DFT results

rev-vdW-DF2 run on Bi1 Ca2 O1 [I4/mcm, No. 140] finished: total density of states (TDOS) at E_F = 0.124 per eV per atom
r2SCAN run on Al1 As2 Li1 Si7 [P-3m1, No. 164] finished: total density of states (TDOS) at E_F = 0.145 per eV per atom
r2SCAN run on Fe2 Pd1 [Immm, No. 71] finished: total density of states (TDOS) at E_F = 0.69 per eV per atom